DFT results

1. monoclinic HfO2 (P21/c), Al on Hf's site next to N on O's site, charge +3, spin 1/2, on the O site with 3 Hf at a mean 2.08 Å, about C1 symmetry, nucleus: Hf with 7 O at 2.05 to 2.29 Å, 3.21 Å from the atom with the most spin: r²SCAN on HSE06 geometries (remark: the isotropic part lacks core polarization) isotropic ¹⁷⁷Hf hyperfine coupling a 29.4 MHz, axial ¹⁷⁷Hf hyperfine coupling b (A∥ = a + 2b) 3.04 MHz